Formula & Space group & Method & Remark & B/G & Longitudinal wave speed c_L [km/s] & Speed of sound (transverse waves) [km/s] & Average acoustic velocity [km/s] & Debye temperature T_D [K] & Minimum lattice thermal conductivity [W m⁻¹ K⁻¹] & experiment \\
\hline
Rh₃SnZn₂ & P4/mmm & r2SCAN & metallic, and in good metals electrons carry most of the heat & 2.38 & 5.23 & 2.72 & 3.04 & 372 & 1.0 & - \\
SrRh6Ge3Si & P-6m2 & r2SCAN & metallic, and in good metals electrons carry most of the heat & 2.15 & 5.66 & 3.03 & 3.39 & 405 & 1.1 & - \\
AgSb₂Se₄ & C2/m & r2SCAN+rVV10 & metallic, and in good metals electrons carry most of the heat & 2.72 & 3.28 & 1.63 & 1.83 & 184 & 0.42 & - \\
VO2 & P-1 & r2SCAN+U & - & 2.01 & 7.25 & 3.96 & 4.42 & 589 & 1.7 & VO2 (phase not stated): Debye temperature 750 K (150 to 300 K, calorimetric, heat capacity) \\
AuRhTi₂ & P4/mmm & r2SCAN & metallic, and in good metals electrons carry most of the heat & 2.96 & 4.90 & 2.37 & 2.66 & 315 & 0.85 & - \\
MgNi₂O₆Te & P2₁/c & r2SCAN+U & - & 1.68 & 6.71 & 3.87 & 4.30 & 586 & 1.7 & - \\
YScRu & P-62m & r2SCAN & metallic, and in good metals electrons carry most of the heat & 3.09 & 4.75 & 2.26 & 2.54 & 272 & 0.67 & - \\
Ba₂CFe₄P₃ & Amm2 & r2SCAN & metallic, and in good metals electrons carry most of the heat & 1.40 & 4.88 & 2.95 & 3.26 & 372 & 0.88 & - \\
Sc2ZrSe & Cmcm & r2SCAN & metallic, and in good metals electrons carry most of the heat & 1.56 & 5.61 & 3.30 & 3.66 & 396 & 0.90 & - \\
Mg3Si6As8 & P4332 & r2SCAN & - & 1.70 & 5.05 & 2.90 & 3.22 & 336 & 0.74 & - \\
Cu₂NiSc₈ & C2/m & r2SCAN & metallic, and in good metals electrons carry most of the heat & 2.06 & 5.45 & 2.96 & 3.30 & 361 & 0.86 & - \\
Fe₃MnPd₁₂ & P4/mmm & r2SCAN & metallic, and in good metals electrons carry most of the heat & 2.61 & 5.04 & 2.54 & 2.84 & 347 & 0.95 & - \\
C₁₀H₂₈ClN₅O₁₁S & C2 & r2SCAN+rVV10 & - & 2.71 & 4.42 & 2.20 & 2.47 & 362 & 1.2 & - \\
NiO₈Re₂ & C2/m & r2SCAN+U+rVV10 & - & 1.06 & 2.87 & 1.85 & 2.03 & 250 & 0.62 & - \\
AuGeSe & Pca2₁ & r2SCAN & metallic, and in good metals electrons carry most of the heat & 3.45 & 3.57 & 1.63 & 1.84 & 198 & 0.50 & - \\
BLaMoO₆ & P2₁ & r2SCAN & - & 2.70 & 5.54 & 2.76 & 3.09 & 393 & 1.1 & - \\
MgSnO3 & R3c & r2SCAN & - & 1.77 & 7.34 & 4.16 & 4.63 & 618 & 1.7 & - \\
AlCo₂ & Cmcm & r2SCAN & metallic, and in good metals electrons carry most of the heat & 1.77 & 6.55 & 3.72 & 4.14 & 546 & 1.5 & - \\
C₈H₅BrO₄ & P-1 & r2SCAN+rVV10 & - & 2.00 & 3.88 & 2.12 & 2.37 & 321 & 0.94 & - \\
AlCuMg₃Y₃Zn & P-6 & r2SCAN & metallic, and in good metals electrons carry most of the heat & 1.91 & 5.06 & 2.81 & 3.13 & 330 & 0.74 & - \\
In₂Ni₄ScZr & P-6m2 & r2SCAN & metallic, and in good metals electrons carry most of the heat & 2.75 & 5.05 & 2.50 & 2.81 & 332 & 0.89 & - \\
GaV4Te4Se4 & F-43m & r2SCAN & - & 1.60 & 4.03 & 2.35 & 2.61 & 270 & 0.59 & - \\
VCrIrSi & F-43m & r2SCAN & metallic, and in good metals electrons carry most of the heat & 2.44 & 6.27 & 3.23 & 3.61 & 464 & 1.3 & - \\
SrMg10Ag2 & Fmmm & r2SCAN & metallic, and in good metals electrons carry most of the heat & 2.23 & 4.70 & 2.49 & 2.78 & 291 & 0.66 & - \\